Calculated properties

We ran DFT-r2SCAN on the Sb–CdS(10-10) interface and found that its areal energy density of the interface is 0.732 J/m².
When the Pd–CdSe(0001) interface is calculated with DFT-r2SCAN, the areal energy density of the interface is 0.341 J/m².
We ran DFT-r2SCAN on W on ZnTe(001) and found that its areal energy density of the interface is 2.26 J/m².
We ran DFT-r2SCAN on Zr on CdS(000-1) and found that its areal energy density of the interface is -2.00 J/m².